{"formula": "bismuth copper oxysulfide", "sg": "P4/nmm, #129", "case": "(114) surface", "xc": "r²SCAN", "surface energy [J/m2]": 0.6}
{"formula": "Sc₆Ni₂Rh", "sg": "Immm, #71", "case": "(310) surface, ISPIN = 1", "xc": "r²SCAN", "surface energy [J/m2]": 1.6}
{"formula": "Ti₃CO", "sg": "C2/c, #15", "case": "(110) surface", "xc": "r²SCAN", "surface energy [J/m2]": 1.8}
{"formula": "FeTi₄S₈", "sg": "C2/m, #12", "case": "(42-3) surface", "xc": "r²SCAN", "surface energy [J/m2]": 0.4}
{"formula": "AgAlSnSe4", "sg": "I-4", "case": "(110) surface", "xc": "r²SCAN+rVV10", "surface energy [J/m2]": 0.7}
{"formula": "potassium perrhenate", "sg": "I4₁/a, #88", "case": "(101) surface", "xc": "r²SCAN", "surface energy [J/m2]": 0.2}
{"formula": "ScAuGe", "sg": "P6₃mc, #186", "case": "(10-13) surface", "xc": "LDA", "surface energy [J/m2]": 1.5}
{"formula": "CrFe₃", "sg": "Pm-3m, #221", "case": "(110) surface", "xc": "r²SCAN", "surface energy [J/m2]": 2.4}